Simulation summary

the pre-reaction complex of the gas-phase protolysis In(CH3)(NH2)2 + NH3 → In(NH2)3 + CH4 (spin singlet) was studied in r2SCAN-D4//ωB97X-D3(BJ) (remark: not checked against measurements), where its 298 K enthalpy referenced to the isolated reactants equals -66.4 kJ/mol.
The reaction In-O-H* + SiH3(NiPr2) → In-O-SiH3* + HNiPr2 (next cycle's ligand exchange; following O-H* + InMe3 → O-InMe2* + CH4 and then O-InMe2* + H2O → O-InMe(OH)* + CH4 and then O-InMe(OH)* + H2O → O-In(OH)2* + CH4; the grafted In is bonded to one O and one OH of the surface) on α-cristobalite SiO2(101) with a single-silanol density of 4.9 nm⁻² (simulation cell of area 1.63 nm²) was studied in rev-vdW-DF2//r2SCAN+rVV10 (remark: not checked against measurements; other bonds change too; the starting surface has a lower form), where its overall reaction energy ΔE (isolated reactants → isolated products) equals -0.62 eV, its energy change on going from infinitely separated reactants to surface-bound products, before any desorb equals -1.95 eV and its desorption energy of the gaseous byproduct equals 1.33 eV.
an extra W atom in fluorosilicate glass (SiOF) with 7% F (mean over cells' lowest sites) was studied in DFT-r2SCAN (remark: not checked against measurements; the glass is a bond-switching model), where its E(+2/+3) - E_VBM equals 0.42 eV, its E(+1/+2) - E_VBM equals 2.23 eV and its E(0/+1) - E_VBM equals 3.22 eV.
Within PBE0-D3(BJ)//ωB97X-D3(BJ), the gas-phase dissociative ionization e⁻ + VHEt3 → VEt3⁺ (rearranged) + H + 2 e⁻ (remark: not checked against measurements) is found to have a thermodynamic threshold (T = 0 K) of 8.28 eV.
Within HISS, Zn on Si's site next to Zn on Si's site in diamond cubic Si in Fd-3m (net spin 1 μB at charge -1 and 0 μB at charge -2) (remark: such values missed their lab check) is found to have a vertical emission energy for radiative capture of an electron by the defect in charge state -1 of 0.69 eV, an E_abs for electron photoemission to the conduction band from q = -2 (vertical) of 0.82 eV, a vertical optical emission energy, defect to valence band, charge -2 before capture of 0.60 eV and an E_abs for hole photoemission to the valence band from q = -1 (vertical) of 0.73 eV.
the product complex of the gas-phase protolysis Rh(MeCp)(chd) + HBr → Rh(chd)Br + MeCpH (singlet; MeCpH: 1-methylcyclopentadiene, chd: 1,3-cyclohexadiene) was studied in ωB97X-D3(BJ), where its d(Rh–C) for the bond broken by the reaction equals 2.14 angstrom, its Mayer bond order (MBO) of the Rh–C bond cleaved during the reaction equals 2.02, its d(H–Br) for the bond broken by the reaction equals 2.59 angstrom, its Mayer bond order (MBO) of the H–Br bond cleaved during the reaction equals 0.00, its Rh–Br distance (bond formed in the reaction) equals 2.53 angstrom and its Mayer bond order of the new Rh–Br bond made by the reaction equals 0.71.
bismuth- and potassium-codoped perovskite BaZrO3, 1 Bi and 1 K for Ba per 8 formula units (cell relaxed to zero stress, most favorable configuration found, in space group Pm, pseudocubic coordinate system with a ≤ b ≤ c) was studied in PBEsol on r2SCAN+rVV10 geometries (remark: not checked against measurements), where its mean Z*aa(Bi) equals 4.75 e, its average Born dynamical charge of Bi along b equals 3.82 e, its mean bismuth Born dynamical charge along c equals 3.76 e, its mean Z*aa(Zr) equals 6.08 e, its average Born dynamical charge of Zr along b equals 5.92 e and its mean zirconium Born dynamical charge along c equals 5.96 e.
Li diffusion via vacancies in niobium disilicide in P6222 (Si-substitutional, in a pair with V_Si, rich limits at Δμi = 0 or zero vacancy formation energy, whichever is reached first, without other compounds) was studied in PBEsol on r2SCAN geometries (remark: the same calculation in r2SCAN missed its lab check; diffusion in real samples may be far faster), where its Ea for diffusion, equilibrium cv, Nb-rich equals 2.54 eV and its Ea for diffusion, equilibrium cv, Si-rich equals 3.53 eV.
As_Si substitutional defect at a 90° Shockley partial with C core in silicon carbide in F-43m (Burgers vector 1/6⟨112⟩, line along ⟨110⟩, glide plane (111), core structure: glide set, with the double-period reconstruction, one defect per 12.3 Å of line) was studied in HSE06 on r2SCAN geometries (remark: not checked against measurements), where its equilibrium charge state q at the dislocation core for EF = E_VBM + Eg/2 equals 1 e and its stable q (bulk site, EF − EV = Eg/2) equals 1 e.
a regular As-As bond near the interface of Al2O3 on As-terminated GaAs(001) (1.0 Å into the GaAs from interface 1, the upper As-terminated (001) face of GaAs against Al2O3, total charge 0, reaction: As-As + NH3 → As-NH2 + H-As) was studied in DFT-r2SCAN (remark: one path at one site in one model; the products have a lower arrangement; not checked against measurements), where its Ea,rev equals 0.05 eV and its reaction energy ΔEr (EFS − EIS) equals 1.91 eV.
An unsupported 0.7-nm-thick nanosheet with (001) faces, made of diplatinum silicide in I4/mmm (thickness 5 atomic layers, two Si-terminated surfaces, T = 300 K, I ∥ [110]) was studied in RPBE on rescaled r2SCAN geometries (remark: not checked against measurements), where its ballistic conductance per unit width G/W equals 6.06 G₀/nm, its conductance per unit cross-section in the ballistic limit equals 0.668 ×10¹⁵ S/m², its area-normalized ballistic conductance relative to bulk equals 1.25 and its σ/σ_bulk in the constant relaxation time approximation with τ = τ_bulk equals 0.790.
Within r2SCAN+rVV10, Pca2₁ HfO2 with Y on 6.25% and Mo on 3.12% of the cation sites (all stresses relaxed to zero, one SQS model Hf29Y2MoO64, homogeneous (not domain-wall) switching with polar and spacer layers swapped) is found to have a mean anion displacement relative to the cations of 0.570 angstrom and a path-averaged Z* per anion of -1.96 e.
Fe replacing B (Fe_B) in boron nitride in F-43m (net charge: -1, number of unpaired electrons: 4) was studied in r2SCAN + T-matrix (remark: not checked against measurements; the defect's scattering is probably a little low; a charged defect's resonance can depend on the cell's size; leaves out scattering by the defect's spin or reorientation), where its minimum resonant phonon-scattering frequency, sharp or broad, from the phase shifts δ(ω) equals 5.9 THz.
Zr(C2H5)I3(ads) → Zr(C2H4)I3(ads) + H(ads) on Al-terminated D023-ZrAl3(110) was studied in harmonic transition-state theory on optB88-vdW//rev-vdW-DF2 (remark: the same calculation in rev-vdW-DF2 missed its lab check on barriers; the barrier may be too low, as DFT didn't follow the whole path), where its base-10 logarithm of the forward reaction rate constant in s⁻¹ at 200 °C equals 6.7, its base-10 logarithm of the forward reaction rate constant in s⁻¹ at 300 °C equals 7.8, its base-10 logarithm of the forward reaction rate constant in s⁻¹ at 400 °C equals 8.7 and its log10 kb (s⁻¹ per site, unit coverages) at 300 °C equals 6.7.
Hf/Pt(100), single adatom at a close-packed step was studied in transition-state theory on PBEsol with r2SCAN+rVV10's prefactor (remark: the same calculation in r2SCAN+rVV10 missed its lab check on barriers; the adatom is metastable, as it's lower once it enters or rearranges the surface), where its step-edge diffusion hop rate per path along the lower side of the step at 25 °C equals 0.0034 s⁻¹, its step-edge diffusion hop rate per path along the lower side of the step at 100 °C equals 3.5 s⁻¹, its step-edge diffusion hop rate per path along the lower side of the step at 250 °C equals 9300 s⁻¹ and its step-edge diffusion hop rate per path along the lower side of the step at 400 °C equals 740000 s⁻¹.
Within LAK ΔSCF on r2SCAN geometries, an O atom (of a hydroxyl; neighbours Zn at 1.88 Å (which has 4 O), Zn at 1.98 Å (4 O); H at 0.986 Å; 0.99 Å from the defect) at interstitial H (charge -1; as a hydroxyl; nearest metals Zn at 2.2 Å, Zn at 2.4 Å, Ga at 2.5 Å, Ga at 3.0 Å and Ga at 3.0 Å) in amorphous Ga-Zn oxide (Ga:Zn = 1:1) (remark: a learned potential made the glass; metals trap two of the electrons; includes a lasting rearrangement of the glass; without the cell's charged background, about 0.2 eV higher per unit of positive charge) is found to have an O 1s chemical shift in binding energy, referenced to the average of all O sites in the defect-free film of 0.47 eV.
Within DFT-r2SCAN, an Ru atom inserted into amorphous SrTiO3 (charge state +2, averaged over the lowest-energy site in each cell) (remark: this method missed its lab check; a learned potential made the glass) is found to have a distance between Ru and the closest atom of 2.00 angstrom.
The band of the Si-O stretch of O bonded to two Hf and Si (mixed with the skeletal bend at Si bonded to three C and O; one mode per cell) at the reacting site after the step SiMe3Cl → SiMe3* + Cl* on bare monoclinic HfO2(-111) (1.3 nm² cell) was studied in r2SCAN+rVV10 (remark: not checked against measurements; the product may have lower forms), where its infrared intensity per cell for polarization perpendicular to the surface equals 180 km/mol.
Within r2SCAN+rVV10, the reaction CH3* + H* → CH4(g) (recombinative desorption) at the two atoms of one dimer (Ge-CH3 and Sn-H) on otherwise Cl-covered Ge(001)-2×1 (2.56 nm² cell) (remark: the surface rearranged as it relaxed) is found to have a d(C–H) at the TS (bond formed) of 1.57 angstrom, a TS bond length of the Ge–C bond that is cleaved of 2.18 angstrom, a TS bond length of the Sn–H bond that is cleaved of 2.33 angstrom and a minimum possible magnitude of the imaginary frequency at the saddle point of 1239 cm-1.
Within r2SCAN+rVV10//rev-vdW-DF2, the reaction CH3NCCH* → CH3N* + CHC* on Sc/Si-terminated ScSi(010) (axes c < a < b) (remark: not checked against measurements) is found to have a reaction energy with each species adsorbed separately of 0.93 eV.
gas-phase protolytic ligand exchange between TaI5 and (CH3)3CNH2 forming Ta((CH3)3CNH)I4 and HI was studied in transition-state theory with Eckart tunneling on PBE0-D3(BJ)//ωB97X-D3(BJ) (remark: the same calculation in ωB97M-V missed its lab check on rates), where its log₁₀[k∞(100 °C)/(cm³ molec⁻¹ s⁻¹)] equals -20.5, its log₁₀[k∞(200 °C)/(cm³ molec⁻¹ s⁻¹)] equals -19.5, its log₁₀[k∞(300 °C)/(cm³ molec⁻¹ s⁻¹)] equals -18.8 and its log₁₀[k∞(400 °C)/(cm³ molec⁻¹ s⁻¹)] equals -18.3.
Within harmonic transition-state theory on optB88-vdW//rev-vdW-DF2, dissociation of adsorbed Mo(cyclo[C(CHCH3)CHCHCHCH]) into Mo* and cyclo[C(CHCH3)CHCHCHCH]* on Mo(110) (remark: the same calculation in rev-vdW-DF2 missed its lab check on barriers; an adsorbate's ring lies on the surface, and has nearly left its metal) is found to have a base-10 logarithm of the forward reaction rate constant in s⁻¹ at 200 °C of 11.7, a base-10 logarithm of the forward reaction rate constant in s⁻¹ at 300 °C of 12.0 and a base-10 logarithm of the forward reaction rate constant in s⁻¹ at 400 °C of 12.2.
Within r2SCAN with HSE06 band edges, interstitial Ti in InAlP2 in P-4m2 (remark: a lower state may be missing; less sure for a partly filled d or f shell; a charge may not be stable; an unsure finite-size correction) is found to have an E(+3/+4) - E_VBM of 0.21 eV and an E_CBM - E(+3/+4) of 2.06 eV.
palladium at the coincidence-lattice interface between the (111) face of Cu and the (0001) face of Ti (areal solute density 1/0.66 nm⁻², commensurate 4:3 surface cells, θ = 30°, ε(Ti) = -0.6%, -0.6%) was studied in DFT-r2SCAN (remark: not checked against measurements; an idealized interface, with no sites tried inside the Ti), where its segregation energy at the most stable site, relative to a substitutional site in bulk Cu (negative = favorable segregation) equals -0.37 eV.
the third transition state in the aqueous cleavage of the Ti-O bond of Ti(OH)3-OTi(OH)3 (a cluster model of TiO2) by two HF (3 further explicit waters, etchant at 1 mol/L, its parts already together, a path on which the metal first binds the new group; at this point: Ti-O breaks) was studied in B3LYP-D4/C-PCM, where its Ti-O bond distance (bond to the leaving group) equals 2.864 angstrom and its magnitude of the unstable-mode frequency equals 63 cm-1.
Within RPBE on rescaled r2SCAN geometries, a free-standing 1.75 nm thick (001) film of TiSi in Pnma (28 atomic layers, both faces Si/Ti-terminated and cut 1.13 Å above the next Si/Ti layer) (remark: not checked against measurements) is found to have an energy ΔE above the bulk crystalline phase (T = 0 K) of 0.187 eV per atom and a surface excess energy based on nominal area at 0 K of 1.73 J/m2.
Within r2SCAN with a full core hole, an O atom (of a hydroxyl; neighbours In at 2.10 Å (which has 5 O), Zn at 2.14 Å (4 O), Zn at 2.23 Å (4 O); H at 0.975 Å; 0.97 Å from the defect) at interstitial H (charge +1; as a hydroxyl; nearest metals Zn at 2.3 Å, Zn at 2.6 Å, In at 2.7 Å, Ga at 2.7 Å and Zn at 2.7 Å) in amorphous InGaZnO4 quenched at 270 K/ps (1 eV line broadening, absolute energy scale set by the measured peak of ZnO) (remark: such values missed their lab check; a learned potential made the glass) is found to have an O K-edge XANES onset energy at σ = 0.25 Mb of 533.16 eV, an intensity-weighted mean energy of the O K-edge absorption (528–548 eV) of 539.14 eV and an O K-edge XAS peak position (only peak) of 537.9 eV.
An ordered monolayer of the amine C10H6F17N (R-NH2 → RNH2*, R = 1H,1H,2H,2H-perfluorodecyl) on bare WC(0001), ending in W (surface density 3.42 molecules per nm², 1 in each cell) was studied in optB88-vdW on rev-vdW-DF2 geometries (remark: not checked against measurements), where its reaction energy per molecule relative to the uncoated surface and gas-phase molecules (negative = favorable) equals -2.44 eV.
gaseous Nb(O)H (name: hydridooxoniobium) was studied in binary-encounter-Bethe (BEB) theory on G0W0 levels//ωB97X-D3(BJ) (remark: not checked against measurements), where its σ_ion (total, electron impact, 8 eV) equals 0.0573 Å², its σ_ion (total, electron impact, 10 eV) equals 0.522 Å², its σ_ion (total, electron impact, 12 eV) equals 1.17 Å², its σ_ion (total, electron impact, 15 eV) equals 2.52 Å², its σ_ion (total, electron impact, 20 eV) equals 4.34 Å² and its σ_ion (total, electron impact, 30 eV) equals 6.37 Å².
Within RPBE on r2SCAN geometries, Ga diffusion via vacancies in trimolybdenum silicide in Pm-3n (occupying the Mo lattice site, associated with a missing Mo atom) (remark: the same calculation in r2SCAN missed its lab check; an upper bound) is found to have an activation energy of diffusion at a fixed vacancy concentration of 1.62 eV.
Within r2SCAN+rVV10, the reaction Si-C + HCl → Si-Cl + H-C of one molecule with one Si-C bond in hydrogenated amorphous silicon carbonitride (SiCN:H) with 21% H (modelled as Si46N32C26H28) (at the bond with the lowest transition state found) (remark: barely checked against measurements; the glass is a bond-switching model; this glass's gap and easiest reactions may be those of defects; probably about 0.2 eV too low, to judge by coupled cluster on molecules; the molecule may have easier ways to react) is found to have an activation barrier ΔE‡ referenced to the molecule's most stable precursor state at the bond of 1.01 eV.
Within PBEsol on HSE06 geometries, the Al-N pair (Al_Si–N_O) in hafnium silicate in I41/amd (charge +1, spin 1/2, about C1 symmetry, nucleus: O with 1 Si at 1.60 Å and 2 Hf at 2.13 to 2.33 Å, 2.49 Å from the atom with the most spin) (remark: this charge is never the stable one) is found to have an isotropic hyperfine parameter a for ¹⁷O of -6.51 MHz, an anisotropic ¹⁷O hyperfine coupling constant b (A∥ = a + 2b) of -11.6 MHz, a ¹⁷O NQCC of -2.55 MHz and a net unpaired spin inside the atomic Voronoi polyhedron of 0.070 electrons.